At the PBEsol ΔSCF on r²SCAN+rVV10 geometries level, a surface O atom (bonded to H and Hf, and to Sn of the adsorbate; donating an H bond to O; level with the adsorbate-free surface's top heavy atom) beside intact adsorbed Sn(NMe2)4 on a-HfO₂ (6.7 OH/nm²) (coverage 0.84 × 10¹⁴ cm⁻²) (remark: its lab check passed, but had no case like this; one small patch, and a learned potential made the glass; at best metastable, as a reacted form is lower; a bond of the surface opens) shows a core-level O 1s binding energy (from the vacuum level of the adsorbate-free surface, calibrated to one measured line) of 535.59 eV and a core-level O 1s binding-energy shift (relative to the substrate's own line) of 1.08 eV.
At the r²SCAN ΔSCF on r²SCAN+rVV10 geometries level, a surface O atom (bonded to Si, and to Si of the adsorbate; 0.3 Å below the adsorbate-free surface's top heavy atom) beside the adsorbed product of the step O-Si(nPr)(OMe)2* + H → O-Si(OMe)2* + C3H8 (earlier: Si(nPr)(OMe)3 binds at O-H and loses OMe as MeOH) on (101) surface of α-cristobalite SiO₂ with a single-silanol density of 4.9 nm⁻² (coverage 0.61 × 10¹⁴ cm⁻²) (remark: its lab check passed, but had no case like this; the product may have lower forms) shows a core-level O 1s binding energy (from the vacuum level of the adsorbate-free surface, calibrated to one measured line) of 538.15 eV, a core-level O 1s binding-energy shift (relative to the substrate's own line) of 0.18 eV, an initial-state part of the O 1s shift (relative to the substrate's own line) of 0.32 eV and a final-state (screening) part of the O 1s shift (relative to the substrate's own line) of -0.14 eV.
At the r²SCAN ΔSCF on r²SCAN+rVV10 geometries level, a surface O atom (bonded to H and Zr; accepting an H bond from N; 0.4 Å above the adsorbate-free surface's top heavy atom) beside intact adsorbed SiMe3(NHSiMe3) on hydroxylated m-ZrO₂(1̄11) slab with 4.5 bridge-bonded OH per nm² of surface (coverage 0.75 × 10¹⁴ cm⁻²) (remark: its lab check passed, but had no case like this; a bond of the surface opens) shows a core-level O 1s binding energy (from the vacuum level of the adsorbate-free surface, calibrated to one measured line) of 535.53 eV, a core-level O 1s binding-energy shift (relative to the substrate's own line) of 0.86 eV, an initial-state part of the O 1s shift (relative to the substrate's own line) of -0.10 eV and a final-state (screening) part of the O 1s shift (relative to the substrate's own line) of 0.96 eV.
According to PBEsol ΔSCF on r²SCAN+rVV10 geometries, a surface O atom (bonded to 3 Al, and to Ta of the adsorbate; 1.7 Å below the adsorbate-free surface's top heavy atom) beside intact adsorbed TaF5 on a-Al₂O₃ (7.2 OH/nm²) (coverage 0.90 × 10¹⁴ cm⁻²) (remark: its lab check passed, but had no case like this; one small patch, and a learned potential made the glass; the surface is metastable, as it has a lower form; a bond of the surface opens) has a core-level O 1s binding energy (from the vacuum level of the adsorbate-free surface, calibrated to one measured line) of 536.17 eV and a core-level O 1s binding-energy shift (relative to the substrate's own line) of 0.12 eV.